[r²SCAN on HSE06 geometries] wurtzite OZn (space group P6₃mc), oxygen–zinc divacancy (V_{O}–V_{Zn}), charge +2, spin 1, about Cs symmetry, nucleus: O with 3 Zn at 1.90 to 1.91 Å, 3.38 Å from the atom with the most spin: ¹⁷O quadrupolar coupling constant C_Q = 1.43 MHz, atomic spin population (Voronoi partitioning) = 0.143 electrons
[TASK] O vacancy near the interface of SiO₂ on 4H-SiC, polar (0001)/(000-1) faces, a-SiO₂/4H-SiC(0001̄) C-face, interface 2, 2.5 Å into the a-SiO₂, site bonded to 2 Si (remark: one site in one model; the same calculation in HSE06 missed its lab check): effective correlation energy U (negative for negative-U behavior), charge state +1 = -1.00 eV, effective correlation energy U (negative for negative-U behavior), charge state 0 = 4.10 eV, effective correlation energy U (negative for negative-U behavior), charge state -1 = 0.23 eV
[DFT-r2SCAN] Mo (space group Im3̄m), [111] compression with full transverse and shear relaxation (remark: past the first instability in r2SCAN): stored elastic energy at 12% strain in compression = 303.3 meV per atom, stored elastic energy at 14% strain in compression = 443.7 meV per atom, stored elastic energy at 16% strain in compression = 621.9 meV per atom, stored elastic energy at 18% strain in compression = 840.9 meV per atom, stored elastic energy at 20% strain in compression = 1112.8 meV per atom, stored elastic energy at 22% strain in compression = 1453.9 meV per atom
[rev-vdW-DF2] cyclo[CCHCHCHCH] adsorbed on Ru(0001): net Bader charge of the adsorbate = -0.54 e, work function change upon adsorption at one adsorbate per 1.02 nm² = -0.64 eV, harmonic ν_max of the adsorbate = 3113 cm⁻¹